According to rev-vdW-DF2, Ir(CH3C(O)CHC(CH2)O)(acac)2 adsorbed on Si-terminated IrSi(011) (axes b < a < c) (acac: acetylacetonate) (remark: this method missed its lab check) has a formation energy (reference phases: Ir(s), CH4(g), H2O(g), H2(g)) of 14.29 eV.